When orthorhombic scandium indium nitride Sc6InN7 (Immm) is calculated with r2SCAN meta-GGA, the mean electron mass is 0.30 electron masses.

When hexagonal Au-Cu compound Au5Cu (P-62m) is calculated with PET-MAD-S 1.6 (machine-learned potential), the energy of formation is 0.02 eV per atom.

When tetragonal LiCa2PSe (P4/mmm) is calculated with PET-OMat-S (machine-learned potential), the bulk modulus is 38 GPa.

We ran PET-OMAD-S (machine-learned potential) on KCsMg2As2 (P4mm) and found that its volume is 28.6 Å³ per atom.